| Formula | Symmetry | Functional | Calculated band gap [eV] |
|---|---|---|---|
| pyrite iron disulfide | No. 205 | HSE06 | 1.86 |